Simulation summary

AK13 predicts that AgCuCdSiS4 (I-4) has an average high-frequency dielectric constant of 5.598 and a n_avg (long-wavelength limit, mean over directions) of 2.366.
DFT (r2SCAN) predicts that AgCl4Li3 (R3m) (+1% (0001) biaxial strain) has a lattice strain Δd/d0 of the (0001) planes of -0.834 %.
DFT (PBEsol) gives AsNaS2 (C2/c) a lowest ω_opt(Γ) (< 0 if imaginary) of 61.95 cm⁻¹.
AM05 gives Rb2BeO2 (Ibam) an average electron effective mass of 0.44 mₑ.